TiNb3O6 (R-3) was studied in r²SCAN, where its theoretical band gap equals 0.71 eV.
CdO6PbTe (P312) was studied in HSE, where its theoretical band gap equals 2.15 eV.
Within r²SCAN, N3OTi4 (Pm-3m) is found to have a net magnetic moment of 0.00 μB/atom.
Within r²SCAN, Be3ZnPo4 (P-43m) is found to have a net magnetic moment of 0.00 μB/atom.
ZrPt (P4/nmm) was studied in r²SCAN (remark: the magnetic order is undecided), where its net magnetic moment equals 0.26 μB/atom.
The (111) surface of Na3As (Fm-3m) was studied in r2SCAN+rVV10, where its surface energy equals 0.42 J/m2.
AsGe8Sb3Te4Zr8 (Cmm2) was studied in r²SCAN, where its net magnetic moment equals 0.00 μB/atom.
Within r²SCAN, Ga4O9Sc2 (C2/m) is found to have a formation energy of -2.67 eV/atom.
Within OFR2, AlGe7Pt8 (Pm) is found to have a density of 13.52 g/cm³ and a states at Fermi level of 0.25 per eV per atom.
Within r²SCAN, O40Si8Sr23Te (P2) is found to have a net magnetic moment of 0.00 μB/atom.
MgMn3Mo4O16 (P2) was studied in r2SCAN+U, where its formation energy equals -2.15 eV/atom.
Al2Ni5O8 (C2/m) was studied in r2SCAN+U, where its shear modulus equals 112 GPa and its Young's modulus equals 284 GPa.